Calculated properties

Q: What does PBE give for Ba2HgTeO6 (Fm-3m, No. 225) (remark: doubtful: it includes the strain energy of another functional's geometry)?
A: The formation energy is -1.6 eV atom⁻¹.

Q: What does LDA give for FeSb (P6_3/mmc, No. 194) (spins ferromagnetic) (remark: doubtful: it includes the strain energy of another functional's geometry)?
A: The formation energy is 0.0 eV atom⁻¹.
When FeSb (P63/mmc) is measured, the formation enthalpy is -10 kJ/mol (298 K).

Task: estimate the PBEsol result for Sr2RuNbO6 (C2/m, No. 12).
Answer: formation energy -2.6 eV atom⁻¹

Q: What does MACE-MPA-0 (machine-learned potential) give for Pb2SnTiO6 (Pmm2, No. 25)?
A: The formation energy is -2.0 eV atom⁻¹.

Task: estimate the PBEsol result for Ga2Al2GeO8 (C2/m, No. 12).
Answer: formation energy -2.3 eV atom⁻¹

Q: What does RPBE give for Ag2InSn (P3m1, No. 156) (remark: doubtful: it includes the strain energy of another functional's geometry)?
A: The formation energy is 0.1 eV atom⁻¹.

Task: estimate the LAK result for Pb2ZrSnO6 (Cm) (remark: doubtful: it includes the strain energy of another functional's geometry).
Answer: formation energy -2.3 eV atom⁻¹

Q: What does PBEsol give for PbSn (R-3m, No. 166) (started as CuPt type)?
A: The formation energy is 0.0 eV atom⁻¹.